First-principles data

Calculations on monoclinic MgWO4 (biaxially strained by -3% in the (010) plane, cell otherwise fixed) with mBJ yield an electron band mass of 2.31 m0.
With PET-OMAD-S (machine-learned potential), we obtain for cubic InPt2 (space group Fd-3m) (remark: without LO-TO splitting) a highest phonon wavenumber at q = 0 (without LO–TO splitting) of 253 1/cm.